First-principles data

crystal, case, theory, remark, quadrupole coupling C_Q of ⁶⁷Zn [MHz], field-gradient asymmetry η
a-InGaZnO4 model prepared by cooling at 270 K/ps, "Zn atom (neighbours O at 1.98, 2.03, 2.07, 2.16 and 2.45 Å; nearest metal Ga at 2.91 Å; 2.51 Å from the defect) at interstitial H (charge +1; as a hydroxyl; nearest metals In at 2.5 Å, Zn at 2.5 Å, Zn at 2.7 Å, Zn at 2.7 Å and In at 2.7 Å)", HSE06 on r²SCAN geometries, such values missed their lab check; a learned potential made the glass, -16.6, 0.29